Computed values

Within r2SCAN+rVV10, the Sc₂CrH₆ (111) surface in Fm-3m (t_film = 11.2 Å) is found to have a VBM depth below vacuum of 3.2 eV.
The (11-20) surface of Nb2V2CN3 in P3m1 (4.3 Å film) was studied in r2SCAN+D3(BJ), where its DOS within ~0.2 eV of E_F equals 0.717 states/eV per atom.
the rutile-type calcium chloride (101) surface (t_film = 3.5 Å) was studied in HSEsol (remark: doubtful: it includes the strain energy of another functional's geometry), where its surface energy per unit area equals 0.3 J/m².
A neutral manganese vacancy defect (VMn) in MnZn₂O₃ in Cc (36-atom supercell, elemental reference states) was studied in HSE06 (remark: doubtful: it includes the strain energy of another functional's geometry), where its E_f equals 5.2 eV.
CaZnO₂ in P3₁21 was studied in EV93 (remark: doubtful), where its hole effective mass (harmonic mean over directions) equals 3.963 mₑ.
Within PET-OMat-S (machine-learned potential), the Rh₂NiAl (110) surface in Fm-3m (t_film = 10.4 Å) is found to have a surface energy per unit area of 1.9 J/m².
A neutral Al-on-Ga antisite (site 4 of 5) in Ga5Al2P4Sb3 in Cm (42-atom cell) was studied in GGA-PBEsol, where its computed HOMO-LUMO gap equals 0.000 eV.
Within HSE06, the Sr₂ZnGa₂ (010) surface in C2/m (t_film = 9.4 Å) (remark: doubtful: it includes the strain energy of another functional's geometry) is found to have a surface energy per unit area of 0.7 J/m².
Within r²SCAN, a neutral La vacancy in antiperovskite La3InN in Pm-3m (40-atom cell, from the pure elements) (remark: doubtful) is found to have an E_f of 2.1 eV.
Within r²SCAN, a neutral Mo vacancy (next to 6 Mo and 2 Ru) in Mo8Ru in I4/mmm (27-atom cell, Ru-rich) is found to have an E_f of 2.1 eV.
Within GGA-PBEsol, the (101) surface of Zr4TiZn in P4/mmm (12.0 Å film) is found to have a DOS within ~0.2 eV of E_F of 1.347 states/eV per atom.
Zr₂MoRh in Fm-3m was studied in HSE06, where its DOS within ~0.2 eV of E_F equals 0.463 states/eV per atom and its mean Fermi speed equals 6.573 10⁵ m/s.
Within r2SCAN+D3(BJ), Rb₂TcBr₂I₄ in C2/m is found to have a DOS within ~0.2 eV of E_F of 1.282 states/eV per atom.
Within GGA-PBEsol, Pt₆CoAl₂ in Fmmm is found to have an atomic volume of 14 Å³/atom.
the RbSmSe₂ (11-20) surface in R-3m (t_film = 4.3 Å) was studied in GGA-PBEsol, where its net magnetization equals 1.2 μ_B/atom.
Within GGA-PBEsol, ordered ZnSe₀.₇₅Te₀.₂₅ in I-42m is found to have a lattice parameter a of 5.740 Å, a c-axis length of 11.46 Å, a theoretical density of 5.506 g/cm^3, a mean distance to the closest neighbouring atom of 2.463 Å and a mean nearest-neighbour (NN) distance of selenium for a coordination number of 4 of 2.451 Å.
Within r²SCAN, platinum incorporated on the calcium sublattice (PtCa) in K2NiF4-type dicalcium silicate (sublattice concentration 1/10) is found to have a lattice parameter a of 3.550 Å, a c-axis length of 11.81 Å, a ⟨d⟩ from the doped site to its 9 NNs of 2.548 Å and a volumetric strain based on volume per atom of -0.044 %.
Within Stillinger-Weber (force field), Cd4HgTe5 in I-4m2 is found to have a softest optical mode frequency at q = 0 (negative if unstable) of 36.20 cm⁻¹.
Within optB86b-vdW, the Cu₂In₂Sb (100) surface in C2/m (t_film = 12.9 Å) is found to have a DOS within ~0.2 eV of E_F of 0.461 states/eV per atom.
Within GGA-PBEsol, Ba₂Au₅Sb₂As in P-4m2 (remark: doubtful: the cell and its end members may not have kept one structure) is found to have an energy relative to the composition-weighted average of Ba₂Au₅As₃ and Ba₂Au₅Sb₃ in their P-4m2 forms of -33.14 meV per atom.
Within r²SCAN, aluminum incorporated on the germanium sublattice (AlGe) in A15 Cr₃Ge (sublattice concentration 1/8) is found to have a DOS within ~0.4 eV of E_F of 0.702 states/eV per atom.
Within MN15, Cu₃AgZn₂Zr₂Se₈ in C2 is found to have a computed energy band gap of 3.3 eV.
Within GGA-PBEsol, FeCoPt in P-6m2 is found to have a net magnetization of 1.6 μ_B/atom.
Within GGA-PBEsol, Ba₅Ag in P4/mmm is found to have a computed energy band gap of 0.0 eV.
Within DD-PBE0, ordered GaP₀.₇₅As₀.₂₅ in Cmc2₁ is found to have a computed largest E_g near the Fermi energy of 1.724 eV and a computed HOMO-LUMO gap of 1.724 eV. In experiments on GaP0.75As0.25 (alloy, F-43m), the band gap is 2.12 eV (300 K, indirect, single-crystal epitaxial film, optical measurement).
Within HSE06, SrMgZn₂Si₂ in P-3m1 is found to have a computed energy band gap of 0.0 eV.
Within GGA-PBEsol, germanium incorporated on the silicon sublattice (GeSi) in Y₆Si₂SbTe₃ in P-1 (sublattice concentration 1/6) is found to have a DOS within ~0.4 eV of E_F of 0.248 states/eV per atom.
Bismuth incorporated on the germanium sublattice (BiGe) in Ni₉Ge₂As in P4/mmm (sublattice concentration 1/8) was studied in GGA-PBEsol, where its energy of substitution equals 2.3 eV.
Within GGA-PBEsol, the Nb₃C₂ (0001) surface in R-3c (t_film = 15.0 Å) is found to have a DOS within ~0.2 eV of E_F of 0.471 states/eV per atom.
tribarium tungstate (Ba₃WO₆) in C2/m was studied in r²SCAN, where its atomic volume equals 17 Å³/atom.
the YZrP₂ (11-20) surface in R-3m (t_film = 13.3 Å) was studied in SOGGA, where its DOS within ~0.2 eV of E_F equals 0.454 states/eV per atom.
Within r²SCAN, the HfTiTaPd (110) surface in P4mm (t_film = 9.1 Å) is found to have a work function Φ of 4.2 eV.